Simulation summary

r²SCAN gives an O atom (bonded to 4 In at 2.11 to 2.40 Å) in In2O3 in the amorphous state (quenched structure 4, no defects) (remark: such values missed their lab check; a learned potential made the glass) a C_Q (e²qQ/h) of ¹⁷O of -2.00 MHz and a quadrupolar asymmetry of 0.53.

r²SCAN gives V_O near an interface of Hf0.5Zr0.5O2/SiO2/Si(001) (0.1 Å into the amorphous Hf0.5Zr0.5O2 from interface 3, the second interface of SiO2 with Hf0.5Zr0.5O2, at a site bonded to 1 Si + 1 Zr, Fermi level at the VBM of Si, against O2 molecules) (remark: one site in one model; not checked against measurements) a formation energy (q = +1) of 7.20 eV and a formation energy (q = 0) of 5.91 eV.

PBEsol + Boltzmann transport with a constant mean free path gives epsilon-hafnium dihydride (r²SCAN geometry) (remark: the same calculation in r2SCAN missed its lab check) a Hall carrier concentration nH at 295 K (from the magnitude of the mean RH) of 1.61 ×10²² cm⁻³ and a Hall mobility per nm of mean free path at 295 K of 2.11 cm²/(V s).

r²SCAN gives a freestanding (111) thin film (t = 0.43 nm) of IrAl (Pm-3m, cubic) (5 atomic layers, symmetric Al termination) (remark: this method missed its lab check on elements' work functions) a Φ of 4.69 eV.

HSE06 on r²SCAN+rVV10 geometries gives the 4-cation-layer unsupported (011) slab of polar Pmn2_1 HfO2 (indexing cell: 3.4 × 5.1 × 3.8 Å, surfaces: bare, face naming: by as-cut polarization) (remark: not checked against measurements) an energy of the parent bulk crystal relative to the bulk monoclinic (P21/c) phase of 135.6 meV per cation.

r²SCAN predicts that an In atom (bonded to 5 O and 1 H; to 5 O without the defect; 2.04 Å from the defect) at interstitial H (charge -1; as H on metal; nearest metals Zn at 1.7 Å, In at 2.0 Å, Zn at 2.4 Å, Zn at 3.1 Å and Ga at 3.3 Å) in amorphous mixed oxide of indium, gallium and zinc in the atomic proportions 1:1:4 (remark: such values missed their lab check, which had only other elements; a learned potential made the glass; usually not the lowest form at this charge; the sign means little, as η is near 1) has a ¹¹⁵In quadrupolar coupling constant C_Q of 130 MHz and a quadrupolar asymmetry of 0.97.

HSE06 on r²SCAN geometries gives a Ga atom (neighbours O at 1.88, 1.89 and 1.91 Å; nearest metal Zn at 2.82 Å; 1.59 Å from the defect) with the most spin in its sphere at an O vacancy (charge +1; the missing O was bonded to 1 In and 2 Ga; nearest metals Ga at 1.6 Å, Ga at 2.8 Å, In at 2.8 Å, In at 2.9 Å and Zn at 3.2 Å) in amorphous mixed oxide of indium, gallium and zinc in the atomic proportions 1:2:1 (remark: not checked against measurements; a learned potential made the glass; this method's Ga and In couplings were 30 to 70% too small in two measured radicals; the isotropic part lacks core polarization; this form is never the stable one in HSE06) a ⁶⁹Ga isotropic hyperfine coupling constant of 3281 MHz, a ⁶⁹Ga principal HFCC (smallest in magnitude) of 3199 MHz, a gallium-69 principal hyperfine parameter A of intermediate magnitude of 3202 MHz and a principal ⁶⁹Ga hyperfine coupling constant of largest magnitude of 3441 MHz.

LAK on r²SCAN geometries gives 1.5×10²¹ cm⁻³ Te-doped Si3Ge (P-4m2 host, Si-site dopant fraction 4.17%) (ordered alloy, periodic array of neutral dopants, site beside 2 Si and 2 Ge, at the undoped r2SCAN lattice, site symmetry mm2, no spin-orbit coupling) (remark: the same calculation in HSE06 missed its lab check; another form is close in energy, and other methods may prefer it; the sampled k-points may miss some valleys) an optical effective mass of the undoped host with the same number of electrons added in a jellium background of 0.468 m_0 and an unscreened plasma frequency of the undoped host with the same number of electrons in a jellium background of 2.98 eV.

DLPNO-CCSD(T)/CBS//B3LYP-D4 plus ωB97M-V/SMD solvation gives Si-Ge bond breaking by HF2⁻(aq) in SiGe modeled as a SiH2(GeH3)-GeH3 cluster (extra explicit waters: 3, etchant: 1 M, mechanism: associative, path: alternative to the lowest found) (remark: this method missed its lab check; rough, as a constrained structure stands in for a saddle; ωB97M-V's barriers for Ge and SiGe are far above those from measured etch rates) a Gibbs energy of activation at 25 °C taken as the largest increase from the reactants or any preceding minimum of 95.8 kJ/mol.

r²SCAN+rVV10 predicts that the etch step *PtBr + *Br → PtBr2(g) (the Pt is an adatom, and takes Br from the terrace) on Pt(111) with 3.7×10¹⁴ cm⁻² Br adsorbed on the terrace (1.07 nm² surface cell) (remark: its electronic state is in doubt; other bonds change too; the open-shell product is less sure) has a ΔZPE of reaction with the products at infinite separation of -0.02 eV.

r²SCAN predicts that Si-doped wurtzite Al0.75Sc0.25N with Si on 18.8% of cation sites and charge-compensating vacancies on 6.25% of cation sites (fully relaxed, single Al24Sc12Si9N48 SQS, single domain) (remark: not checked against measurements) has a piezoelectric coefficient e33 of 2.67 C/m2, a piezoelectric coefficient e31 of -0.68 C/m2, a piezoelectric coefficient e15 of -0.18 C/m2 and an e31,f of -2.11 C/m2.

r²SCAN predicts that ruthenium (Ru) (Fm-3m, cubic) (under uniaxial tension along [111], all other stress components relaxed) (remark: past the first instability in r2SCAN) has a d(Ru–Ru) (most elongated Ru–Ru bond, tensile strain ε = 5%) of 2.759 Å, a d(Ru–Ru) (most elongated Ru–Ru bond, tensile strain ε = 7.5%) of 2.802 Å, a d(Ru–Ru) (most elongated Ru–Ru bond, tensile strain ε = 10%) of 2.846 Å, a d(Ru–Ru) (most elongated Ru–Ru bond, tensile strain ε = 12.5%) of 2.889 Å, a d(Ru–Ru) (most elongated Ru–Ru bond, tensile strain ε = 15%) of 2.934 Å and a d(Ru–Ru) (most elongated Ru–Ru bond, tensile strain ε = 17.5%) of 2.978 Å.